With PBEsol, we obtain for orthorhombic Ti$_{3}$Mn [Immm, No. 71] an electronic DOS in a window of about ±0.2 eV centered on the Fermi energy of 0.940 states/eV per atom and a Fermi-surface average of v$_{F}$ of 2.720 10⁵ m/s. With PBEsol, we obtain for tetragonal ordered TiZn$_{0.75}$Hg$_{0.25}$ [I4/mmm, No. 139] a cell volume per atom of 16 Å3/atom. With r2SCAN, we obtain for In2GaAuO6 [P-1] (on the lattice of ScIn2AuO6) (remark: without LO-TO splitting) a highest-frequency Γ mode without LO–TO splitting of 630 1/cm. With PET-OMAD-S (machine-learned potential), we obtain for tetragonal W$_{2}$GeP [P4mm, No. 99] a cell volume per atom of 14 Å3/atom. With PBEsol, we obtain for tetragonal Li$_{2}$HgGeTe$_{4}$ [I-42m, No. 121] a harmonic average of the effective mass of holes over crystal directions of 0.211 m0, a VRH shear modulus G of 9.03 GPa, a Hill-averaged Young's modulus of 24.52 GPa, a second-order elastic constant C$_{11}$ of 41.65 GPa and a second-order elastic constant C$_{12}$ of 28.66 GPa. With r2SCAN, we obtain for trigonal Co$_{2}$Sn$_{2}$Ge [P-3m1, No. 164] a density of 8.802 g/cm^3, a mean nearest-neighbour distance of 2.567 Å, a lattice parameter a of 4.161 Å, a unit cell dimension c of 5.385 Å and a Sn-site bond length averaged over the 11 nearest neighbours of 2.833 Å. Calculations on Be2ZnSSe2 [Cmc21] with PBEsol yield a lowest ω$_{opt}$(Γ) (< 0 if imaginary) of 80.05 1/cm. Calculations on wurtzite ZnS (uniaxial strain ε = -0.8% along [11-20]) with PET-OMAD-S (machine-learned potential) yield an average κ$_{L}$ at room temperature of 42.13 W/m·K, a κ$_{L}$ perpendicular to c at room temperature of 42.10 W/m·K, a lattice thermal conductivity in the c direction at room temperature of 42.21 W/m·K and a mean κ$_{lat}$ of the monoisotopic crystal at room temperature of 48.09 W/m·K. When ZnS (cubic, F-43m) is measured, the thermal conductivity is 27 W/(m K) (single crystal, undoped). When unstrained ZnS (wurtzite, P63mc) is measured, the thermal conductivity is 27 W/(m K) (in the basal plane). When unstrained ZnS (zincblende, F-43m) is measured, the thermal conductivity is 0.26 W/(cm K) (300 K).